## freestanding (201)-oriented antipolar Pbca ZrO2 thin film with a thickness of 7 cation layers, indices in the a, b, c = 10.1, 5.3, 5.1 Å setting, adsorbate-free
PBEsol on r²SCAN+rVV10 geometries results
remark: not checked against measurements
surface energy (mean of both faces): 1.4 J/m²
energy relative to the bulk monoclinic (P21/c) phase: 521.2 meV per cation
energy of the crystal that it was cut from relative to the bulk monoclinic (P21/c) phase: 41.0 meV per cation
magnitude of the difference between its faces' vacuum levels: 0.00 eV

## free-standing (-111) slab of monoclinic (P21/c) HfO2 with 5 cation layers, clean surface, 1×2 supercell
r²SCAN+rVV10 results
remark: not checked against measurements
surface energy (mean of both faces): 1.5 J/m²
energy relative to the bulk monoclinic (P21/c) phase: 409.0 meV per cation
magnitude of the difference between its faces' vacuum levels: 0.00 eV

## free-standing (-101) slab of monoclinic (P21/c) Hf0.5Zr0.5O2 with 8 cation layers, Hf and Zr planes interleaved one by one, +1.5% applied biaxial strain, both faces bare
PBEsol on r²SCAN+rVV10 geometries results
remark: not checked against measurements
surface energy (mean of both faces, relative to the equally strained crystal): 1.3 J/m²
energy relative to the bulk monoclinic (P21/c) phase without strain: 397.0 meV per cation
energy of the equally strained crystal that it was cut from relative to the bulk monoclinic (P21/c) phase without strain: 23.0 meV per cation
magnitude of the difference between its faces' vacuum levels: 0.00 eV

## cubic CoSi2 in Fm-3m, #225, (311) facet, outer planes as cut: Co/Si/Si/Co at depths of 0.0/0.4/1.2/1.6 Å
rev-vdW-DF2 results
remark: not checked against measurements
surface energy (at mid-range chemical potentials): 2.5 J/m²
surface energy (Si-poor limit): 2.5 J/m²
surface energy (Si-rich limit): 2.6 J/m²